La3Ga5O12 [Ia-3d] (at 300 K) was studied in DFT-r2SCAN, where its percentage contribution of four-phonon processes to the scattering of heat-carrying phonons equals 3 and its tunnelling contribution as a percentage of thermal conductivity equals 11. Within r²SCAN+U+rVV10, Co(SO4)2 [C2/m] (at 300 kelvin) is found to have a percentage contribution of four-phonon processes to the scattering of heat-carrying phonons of 19 and a tunnelling contribution as a percentage of thermal conductivity of 3. calcium sulfate (CaSO4) [P6222] (at 600 kelvin) was studied in DFT-r2SCAN, where its percentage contribution of four-phonon processes to the scattering of heat-carrying phonons equals 19 and its tunnelling contribution as a percentage of thermal conductivity equals 33. Cr2(SO4)3 [R-3] (at 600 K) was studied in r²SCAN+U, where its percentage contribution of four-phonon processes to the scattering of heat-carrying phonons equals 18 and its tunnelling contribution as a percentage of thermal conductivity equals 40. Within r²SCAN+U, manganese(III) sulfate (Mn2(SO4)3) [R-3] (at 600 kelvin) is found to have a percentage contribution of four-phonon processes to the scattering of heat-carrying phonons of 18 and a tunnelling contribution as a percentage of thermal conductivity of 40. Within r²SCAN+U, quadruple perovskite DyCu3Fe4O12 [Im-3] (at 600 K) is found to have a percentage contribution of four-phonon processes to the scattering of heat-carrying phonons of 16 and a tunnelling contribution as a percentage of thermal conductivity of 40. Mn(SeO4)2 [C2/m] (at 300 K) was studied in r²SCAN+rVV10, where its percentage contribution of four-phonon processes to the scattering of heat-carrying phonons equals 18 and its tunnelling contribution as a percentage of thermal conductivity equals 6. Y(SeO4)F [C2/m] (at 300 kelvin) was studied in DFT-r2SCAN, where its percentage contribution of four-phonon processes to the scattering of heat-carrying phonons equals 19 and its tunnelling contribution as a percentage of thermal conductivity equals 11.